First-principles data

Q: What does transition-state theory on ωB97M-V//r²SCAN+rVV10 give for the reaction O-H* + Hf(OiPr)4 → O-Hf(OiPr)3* + iPrOH (Hf(OiPr)4 = tetraisopropoxohafnium) at a full inhibitor layer of (dimethylamino)trimethylsilane (bound by SiMe3(NMe2) + H* → SiC3H9* + C2H7N; 2.5 per nm²) on a-HfO2 (6.7 OH/nm²) (1.19 nm² cell, gas at 10 Pa) (remark: not checked against measurements; a surface atom is drawn up, over an unknown barrier; crowded by its periodic images; from a constrained structure, not a true saddle; one patch of a glass that a learned potential made; the top may be a constrained point on the way into the layer; with estimated vibrations)?
A: The Arrhenius activation energy of the reaction from the adsorbed state (250 °C) is 1.32 eV and the log10 of the rate constant of the reaction from the adsorbed state in s⁻¹ (250 °C) is -1.0.

Task: estimate the transition-state theory on optB88-vdW//r²SCAN+rVV10 result for the reaction Ru(EtCp)(NC4H4) → C11H12NRu* + H* (by C-H scission, on the surface's metal atoms; Ru(EtCp)(NC4H4) = (ethylcyclopentadienyl)(pyrrolyl)ruthenium) at a full inhibitor layer of butanethiol (bound by BuSH → C4H9S* + ½ H2; 5.6 per nm²) on clean TiN(100) (1.78 nm² cell, gas at 10 Pa) (remark: not checked against measurements; a structure isn't fully relaxed; from a constrained structure, not a true saddle; its electronic state is in doubt; the inhibitors move aside, over an unknown barrier; the reference layer relaxed to a lower form; with estimated vibrations).
Answer: Arrhenius activation energy of the reaction from the adsorbed state (250 °C) 6.20 eV and log10 of the rate constant of the reaction from the adsorbed state in s⁻¹ (250 °C) -46.6

Task: estimate the transition-state theory on rev-vdW-DF2//r²SCAN+rVV10 result for the reaction Mo(cht)(CO)3 → C10H7MoO3* + H* (by C-H scission; Mo(cht)(CO)3 = tricarbonyl(cycloheptatriene)molybdenum) at a full inhibitor layer of butanethiol (bound by BuSH → C4H9S* + ½ H2; 6.1 per nm²) on bare W(110) surface (1.48 nm² cell, gas at 10 Pa) (remark: not checked against measurements; from a constrained structure, not a true saddle; its electronic state is in doubt; the inhibitors move aside, over an unknown barrier; with estimated vibrations).
Answer: Arrhenius activation energy of the reaction from the adsorbed state (250 °C) 7.30 eV and log10 of the rate constant of the reaction from the adsorbed state in s⁻¹ (250 °C) -61.0

Task: estimate the transition-state theory on ωB97M-V//r²SCAN+rVV10 result for the reaction Mo(PhEt)2 → Mo(PhEt)* + PhEt (Mo(PhEt)2 = bis(ethylbenzene)molybdenum) on Cl-terminated α-cristobalite SiO2(101) (4.9 Cl/nm²) (1.63 nm² cell, gas at 10 Pa) (remark: r2SCAN+rVV10 missed its lab check on sticking probabilities; a higher saddle may lie on the way; a lower path may exist; an upper limit).
Answer: Arrhenius activation energy of the reaction from the adsorbed state (250 °C) 2.55 eV, log10 of the rate constant of the reaction from the adsorbed state in s⁻¹ (250 °C) -11.1 and log10 of the reaction probability per collision (250 °C) -22.9

Task: estimate the transition-state theory on optB88-vdW//r²SCAN+rVV10 result for the reaction Ir(MeCp)(chd) → Ir(chd)* + MeCp* (Ir(MeCp)(chd) = (1,3-cyclohexadiene)(methylcyclopentadienyl)iridium) on bare Ru(0001) surface (1.01 nm² cell, gas at 10 Pa) (remark: r2SCAN+rVV10 missed its lab check on sticking probabilities; a higher saddle may lie on the way; crowded by its periodic images; the adsorbed molecule has a nearly broken bond).
Answer: Arrhenius activation energy of the reaction from the adsorbed state (250 °C) 0.19 eV and log10 of the rate constant of the reaction from the adsorbed state in s⁻¹ (250 °C) 12.5

Q: What does transition-state theory on r²SCAN+rVV10 give for the reaction O-H* + ZnEt2 → O-ZnEt* + C2H6 (ZnEt2 = diethylzinc) at a full inhibitor layer of aniline (bound by aniline + OH* → C6H6N* + H2O; 4.5 per nm²), less one molecule per cell, on amorphous Al2O3 with 7.2 OH per nm² (1.11 nm² cell, gas at 10 Pa) (remark: not checked against measurements; crowded by its periodic images; one patch of a glass that a learned potential made; the slab has a lower form; with estimated vibrations)?
A: The Arrhenius activation energy of the reaction from the adsorbed state (250 °C) is 0.74 eV, the log10 of the prefactor of the reaction from the adsorbed state in s⁻¹ (250 °C) is 10.8 and the log10 of the rate constant of the reaction from the adsorbed state in s⁻¹ (250 °C) is 3.7.

Task: estimate the transition-state theory on optB88-vdW//r²SCAN+rVV10 result for the reaction Co(CO)3(NO) → Co(CO)2(NO)* + CO* at a full inhibitor layer of aniline (bound by aniline → C6H6N* + ½ H2; 5.4 per nm²) on bare Cu(111) (1.48 nm² cell, gas at 10 Pa) (remark: not checked against measurements; a surface atom is drawn up, over an unknown barrier; an unconfirmed saddle; with estimated vibrations).
Answer: Arrhenius activation energy of the reaction from the adsorbed state (250 °C) 2.10 eV, log10 of the rate constant of the reaction from the adsorbed state in s⁻¹ (250 °C) -7.7, log10 of the reverse rate constant in s⁻¹ (250 °C) 12.2 and log10 of the forward rate per site in s⁻¹, ignoring the reverse reaction (250 °C) -17.6